Formula & System & Method & Remark & Formation energy of adsorbed O from H$_2$O(g) with H$_2$(g) as by-product (negative means exothermic) [eV] \\
\hline
atomic O on the Si-terminated C49-TiSi2(021) surface & axes a < c < b, 1.2 O atoms/nm², most stable site & rev-vdW-DF2 & this method missed its lab check on pure metals; the real surface would probably be partly covered by its own adatoms & -1.36 \\